| Compound | Space group | Case | Theory | Remark | Result |
|---|---|---|---|---|---|
| ScGe$_{2}$ | Cmcm | (001) surface, 5.7 Å film | DFT-r2SCAN | - | D(E) averaged from about 0.2 eV below to about 0.2 eV above E$_{F}$ 0.519 states/eV per atom |
| BaScP | P4/nmm | - | DFT-r2SCAN | - | D(E) averaged from about 0.4 eV below to about 0.4 eV above E$_{F}$ 0.863 states/eV per atom |
| VNbC | P3m1 | neutral point defect Va$_\text{Nb}$ (site 1 of 3), 36-atom cell, from the pure elements | r²SCAN+SOC | - | formation enthalpy 4.53 eV |
| Co3Zn | R-3m | - | DFT-PBEsol | - | a-axis length 2.501 Å; cell parameter along the c axis 24.30 Å; calculated density 9.169 g cm⁻³; ⟨d$_{NN}$⟩ 2.439 Å; min. internuclear distance 2.419 Å |
| RhNbTaTi | F-43m | - | DFT-PBEsol | without LO-TO splitting | highest phonon wavenumber at q = 0 (without LO–TO splitting) 246 1/cm |
| YB$_{4}$ | P4/mbm | point defect Sc$_\text{Y}$, 1 in 8 | optB88-vdW | - | D(E) averaged from about 0.4 eV below to about 0.4 eV above E$_{F}$ 0.120 states/eV per atom |
| NbNiSi | P4/nmm | (100) surface, 8.8 Å film | DFT (LDA) | - | D(E) averaged from about 0.2 eV below to about 0.2 eV above E$_{F}$ 0.949 states/eV per atom |
| Ir$_{2}$SrSi$_{2}$ | I4/mmm | - | PET-OMat-S (machine-learned potential) | - | bulk modulus K 105 GPa |
| Ni$_{3}$Pd$_{3}$Co | Imm2 | - | DFT-HSE06 | doubtful: the cells may be in different spin or electronic states, so their differences needn't come from the stated change | D(E) averaged from about 0.4 eV below to about 0.4 eV above E$_{F}$ 0.349 states/eV per atom; near-E$_{F}$ spin polarization -41.47 % |
| ordered GaP$_{0.5}$Sb$_{0.5}$ | P3m1 | (11-20) surface, 8.1 Å film | HSE12+SOC | - | E$_{vac}$ − E$_{VBM}$ 5.32 eV |
| AgCu5 | Cmmm | - | BEEF-vdW | doubtful: it includes the strain energy of another functional's geometry | E$_{f}$ 0.09 eV atom⁻¹ |
| InZnPd$_{4}$Sc$_{2}$ | R-3m | (10-10) surface, 5.2 Å film | DFT-PBEsol | - | calculated bandgap energy 0.00 eV |
| Hf$_{3}$Ge$_{2}$ | P4/mbm | (101) surface, 6.5 Å film | DFT-PBEsol | - | specific surface energy 2.34 J m-2 |
| SrZn2F6 | P-31m | - | DFT-PBEsol | - | bulk modulus K 74 GPa |
| Au$_{5}$Pd$_{5}$Mg$_{2}$ | C2/m | - | DFT-r2SCAN | - | a-axis length 12.01 Å; b-axis length 4.036 Å; cell parameter along the c axis 8.895 Å |
| W$_{3}$NbCN$_{3}$ | Cm | point defect Bi$_\text{W}$ (next to 1 C and 5 N), 1 in 9 | DFT-r2SCAN | - | D(E) averaged from about 0.4 eV below to about 0.4 eV above E$_{F}$ 0.313 states/eV per atom |
| ScHCl | R-3m | neutral point defect v$_\text{Cl}$, 24-atom cell | rVV10 | - | D(E) averaged from about 0.4 eV below to about 0.4 eV above E$_{F}$ 0.248 states/eV per atom |
| Ba2SrWO6 | C2/m | (010) surface, 12.0 Å film | WC | - | E$_{vac}$ − E$_{VBM}$ 4.64 eV |
| PdCo$_{4}$ | R-3m | (11-20) surface, 5.1 Å film | DFT-r2SCAN | - | D(E) averaged from about 0.2 eV below to about 0.2 eV above E$_{F}$ 0.806 states/eV per atom; maximum spin magnetic moment on a single atom 2.131 μB |
| NbSmNaKO$_{5}$ | P4/nmm | - | DFT-HSE06 | doubtful | calculated largest E$_{g}$ near the Fermi energy 2.686 eV |
| In$_{3}$Sc$_{2}$YN$_{6}$ | P4mm | neutral point defect Sc$_\text{In}$ (site 1 of 3), 48-atom cell | r²SCAN+D3(BJ)-ATM | - | calculated largest E$_{g}$ near the Fermi energy 0.795 eV; calculated energy separation between the highest filled and lowest empty states 0.795 eV |
| SnHfMg$_{4}$O$_{8}$ | F-43m | neutral point defect Li$_\text{i}$, 28-atom cell | DD-r²SCANH | - | calculated largest E$_{g}$ near the Fermi energy 3.948 eV; calculated energy separation between the highest filled and lowest empty states 0.000 eV |
| ordered Sn$_{0.5}$Ge$_{0.5}$Te | C2 | neutral point defect Te$_\text{Ge}$ (site 1 of 3), 36-atom cell, from the pure elements | r²SCAN+SOC | doubtful: it includes the strain energy of another functional's geometry | formation enthalpy 0.68 eV |
| PtIr$_{5}$ | Cmmm | (010) surface, 11.6 Å film | r²SCAN+SOC | - | work function Φ 5.62 eV |